First-principles data

## α-cristobalite SiO2(101) with 4.9 single silanols per nm², band of the rock of CH3 bonded to N (mixed with the antisymmetric N-C stretch of CH3 bonded to N; the 4th highest in wavenumber of 4 such; 4 modes per cell) at the reacting site after the step O-H* + SiMe2(NMe2)2 → O-SiMe(NMe2)2* + CH4, 1.6 nm² cell
rev-vdW-DF2 results
remark: not checked against measurements; the product may have lower forms
out-of-plane IR intensity per cell: 210 km/mol

## β-Si3N4(0001) with 6.0 NH2 and 6.0 NH per nm², band of the wag of NH2 bonded to Hf and Si (the 3rd highest in wavenumber of 4 such; one mode per cell) at the reacting site after the step N-H* + HfI4 → N-HfI3* + HI, 1.5 nm² cell
DFT-PBEsol results
remark: not checked against measurements; the product may have lower forms
out-of-plane IR intensity per cell: 38 km/mol